## gas-phase reaction HfCpCl3 + SiF(OH)(OSiH3)2 → Hf(OSiF(OSiH3)2)Cl3 + CpH, second reactant: a molecular model of a silanol beside a fluoride; surface modeled: silica
ωB97X-D3(BJ) results
d(Hf–O) of the new bond in the first product: 1.92 Å
Mayer bond order (MBO) of the newly formed Hf–O bond in the first product: 1.07
Hirshfeld charge of Hf in the first product: 0.71 e
H-C bond length in the second product (bond formed by the reaction): 1.11 Å
second-product Mayer bond order for the newly created H–C bond: 0.92

## second intermediate in the aqueous cleavage of the Hf-O bond of Hf(OH)3-OHf(OH)3 (a cluster model of HfO2) by acetic acid, 3 further explicit waters, etchant at 1 mol/L, a path on which the metal first binds the new group; at this point: with the bond whole and a new group other than water on the metal
B3LYP-D4/C-PCM results
hafnium–oxygen separation along the bond to the leaving group: 2.658 Å

## third intermediate in the aqueous cleavage of the Hf-O bond of HfF3-OSi(OH)3 (a cluster model of a silicate of Hf) by HF, 3 further explicit waters, etchant at 1 mol/L, a path on which the metal first binds the new group; at this point: with the bond whole and a new group other than water on the metal
B3LYP-D4/C-PCM results
hafnium–oxygen separation along the bond to the leaving group: 2.281 Å

## intermediate (IM) on the aqueous-phase pathway for Hf–O bond breaking by H₃PO₄ in the Hf(OH)₃-OHf(OH)₃ cluster model of HfO₂, 3 further explicit waters, etchant at 1 mol/L, a path on which the metal first binds the new group; at this point: with the bond whole and a new group other than water on the metal
B3LYP-D4/C-PCM results
hafnium–oxygen separation along the bond to the leaving group: 2.160 Å

## second transition state in the aqueous cleavage of the Hf-O bond of Hf(OH)3-OY(OH)2(H2O) (a cluster model of doped or mixed HfO2) by HF, 3 further explicit waters, etchant at 1 mol/L, a path on which the metal first binds the new group; at this point: Hf-O breaks
B3LYP-D4/C-PCM results
hafnium–oxygen separation along the bond to the leaving group: 3.229 Å
imaginary frequency magnitude: 113 1/cm

## gaseous Hf(OtBu)2, name: bis(tert-butoxo)hafnium
ωB97X-D3(BJ) results
distance from central Hf to ligand O: 1.899 Å
oxygen–hafnium–oxygen angle: 139 deg

## transition state of the gas-phase reaction Hf(CH3)2Cp2 + HOSiH2OSiH2OH → Hf(OSiH2OSiH2OH)(CH3)Cp2 + CH4, singlet path; path: proton relay through the neighboring OH; second reactant: a molecular model of a pair of neighbouring silanols; surface modeled: silica
ωB97X-D3(BJ) results
r_Hf–O (forming bond): 2.38 Å
Mayer bond order of the forming Hf-O bond: 0.37
r_H–C (forming bond): 2.37 Å
Mayer bond order of the forming H-C bond: 0.05
r_H–O (forming bond): 3.21 Å
Mayer bond order of the forming H-O bond: 0.00

## gas-phase reaction Hf(CH3O)3Cp + SiH3OH → Hf(OSiH3)(CH3O)2Cp + CH3OH, second reactant: a molecular model of a lone silanol, in its smallest model; surface modeled: silica
ωB97X-D3(BJ) results
d(Hf–O) of the new bond in the first product: 1.97 Å
Mayer bond order (MBO) of the newly formed Hf–O bond in the first product: 0.92
Hirshfeld charge of Hf in the first product: 0.75 e
H-O bond length in the second product (bond formed by the reaction): 0.96 Å
second-product Mayer bond order for the newly created H–O bond: 0.98

## transition state of the gas-phase reaction HfCpCl3 + HOSiH2OSiH2OH → Hf(OSiH2OSiH2OH)Cl3 + CpH, singlet path, step 2 of 2; path: direct proton transfer from the second OH; second reactant: a molecular model of a pair of neighbouring silanols; surface modeled: silica
ωB97X-D3(BJ) results
distance between the Hf and O atoms that become bonded in the reaction: 2.18 Å
Mayer bond order (MBO) of the Hf–O bond created during the reaction: 0.55
distance between the H and C atoms that become bonded in the reaction: 1.10 Å
Mayer bond order (MBO) of the H–C bond created during the reaction: 0.91
distance between the H and O atoms that become bonded in the reaction: 1.22 Å
Mayer bond order (MBO) of the H–O bond created during the reaction: 0.43

## the gas-phase reaction Hf(CH3)2Cp2 + HOSiH2OSiH2OH → Hf(OSiH2OSiH2OH)(CH3)2Cp + CpH, second reactant: a molecular model of a pair of neighbouring silanols; surface modeled: silica
ωB97X-D3(BJ) results
remark: the new group bends back onto the metal, which a surface may not allow
d(Hf–O) of the new bond in the first product: 2.00 Å
Mayer bond order (MBO) of the newly formed Hf–O bond in the first product: 0.86
Hirshfeld charge of Hf in the first product: 0.65 e

## the gas-phase reaction HfCpCl3 + SiH3OH → Hf(OSiH3)Cl3 + CpH, second reactant: a molecular model of a lone silanol, in its smallest model; surface modeled: silica
ωB97X-D3(BJ) results
d(Hf–O) of the new bond in the first product: 1.90 Å
Mayer bond order (MBO) of the newly formed Hf–O bond in the first product: 1.11
Hirshfeld charge of Hf in the first product: 0.74 e
H-C bond length in the second product (bond formed by the reaction): 1.11 Å
second-product Mayer bond order for the newly created H–C bond: 0.92

## third intermediate in the aqueous cleavage of the Hf-O bond of HfF3-OSi(OH)3 (a cluster model of a silicate of Hf) by H3PO4, 3 further explicit waters, etchant at 1 mol/L, a path on which the metal first binds the new group; at this point: with the bond whole and a new group other than water on the metal
B3LYP-D4/C-PCM results
hafnium–oxygen separation along the bond to the leaving group: 2.280 Å